DFT results

compound	case	method	remark	result
amorphous ternary oxide containing gallium and zinc in a mole ratio of 1 to 5	O atom (bonded to 1 Ga and 2 Zn; 3.88 Å from the defect) at interstitial H (charge +1; as a hydroxyl; nearest metals Zn at 2.3 Å, Zn at 2.3 Å, Zn at 2.5 Å, Zn at 2.6 Å and Zn at 2.6 Å)	LAK on r2SCAN geometries	such values missed their lab check; a learned potential made the glass	¹⁷O QCC (C_Q) 3.40 MHz
Hf2=O• dangling bond near the a-HfO2/1L WS2 interface	within non-crystalline HfO2, 1.5 Å from interface no. 2	HISS	one site in one model; shallow levels aren't counted	stable charge state with the Fermi level at the VBM of monolayer WS2 1 e; energetically favored charge state for a Fermi energy at the bottom of the conduction band of single-layer WS2 -1 e
amorphous ternary oxide containing indium and zinc in a mole ratio of 2 to 1	O atom (bonded to 2 In and 2 Zn; 3.16 Å from the defect) at an O vacancy holding one H (charge +1; as H on metal; the missing O was bonded to 3 In and 1 Zn; nearest metals Zn at 2.0 Å, In at 2.1 Å, In at 2.2 Å, In at 2.8 Å and In at 3.5 Å)	r2SCAN meta-GGA	such values missed their lab check; a learned potential made the glass; the sign means little, as η is near 1	¹⁷O QCC (C_Q) -1.66 MHz; quadrupolar asymmetry parameter ηQ 0.96
reaction C2H2* → 2 CH* on Al-terminated θ-CuAl2(001) precovered with 5.5 N per nm²	simulation cell of 1.46 nm² in the surface plane	rev-vdW-DF2	not checked against measurements; the surface itself rearranges; the layer rearranges into a higher form than its reference, and a lower one may exist; an adsorbed state may be short-lived	surface reaction energy ΔE, each adsorbate in its own cell -1.21 eV
amorphous In-Zn oxide (In:Zn = 1:2)	Zn atom (bonded to 5 O; to 4 O without the defect; 3.19 Å from the defect) at an O vacancy (charge +2; the missing O was bonded to 2 In and 2 Zn; nearest metals Zn at 1.7 Å, In at 2.2 Å, In at 2.3 Å, Zn at 2.9 Å and Zn at 3.2 Å)	r2SCAN meta-GGA	such values missed their lab check; a learned potential made the glass; the sign means little, as η is near 1	nuclear quadrupole coupling constant C_Q of ⁶⁷Zn -14.0 MHz; quadrupolar asymmetry parameter ηQ 0.90
abstraction reaction Al(C2H5)3 + Br → Al(C2H4)(C2H5)2 + HBr in the gas phase	-	PBE0-D3(BJ)//ωB97X-D3(BJ)	-	enthalpy change from reactants to products at 298 K -13.6 kJ mol⁻¹
alpha-quartz silica	B_{Si}-Ge_{Si} complex, net spin moment: 1 μB for charge -2, 0 μB for charge -3, metastable defect configuration for charge -3	DD-r2SCAN	one charge is never the lowest (negative U); the pair isn't bound at some charges; an unsure charge correction; one vibration describes it poorly; such values missed their lab check	Huang–Rhys factor S for relaxation in charge state -2 from the geometry of charge state -3 45; effective harmonic phonon energy of the q = -2 potential energy curve in the -2/-3 configuration coordinate diagram 45 meV; Huang–Rhys factor S for relaxation in charge state -3 from the geometry of charge state -2 37; effective harmonic phonon energy of the q = -3 potential energy curve in the -2/-3 configuration coordinate diagram 66 meV; photoluminescence linewidth at 0 K for recombination of a valence-band hole with the defect in charge state -3 0.58 eV
CH3N(ads) → CH2N(ads) + H(ads) on the Pt(111) surface	-	rev-vdW-DF2	this method missed its lab check	activation energy from the adsorbed reactant 1.18 eV